Al4In2P3As3 in Cm by DFT-PBEsol (remark: doubtful: it includes the strain energy of another functional's geometry) => excess enthalpy over a mechanical mixture of Cm In<sub>2</sub>PAs and Cm Al<sub>2</sub>PAs 13.83 meV per atom
Al3InP2As2 in P1 by GFN1-xTB (tight binding) => excess enthalpy over a mechanical mixture of Cm In<sub>2</sub>PAs and Cm Al<sub>2</sub>PAs -170.6 meV per atom
ordered Al<sub>0.25</sub>In<sub>0.75</sub>P<sub>0.5</sub>As<sub>0.5</sub> in P1, triclinic by hybrid DFT (HSE06) (remark: doubtful: it includes the strain energy of another functional's geometry) => excess enthalpy over a mechanical mixture of Cm In<sub>2</sub>PAs and Cm Al<sub>2</sub>PAs 5.557 meV per atom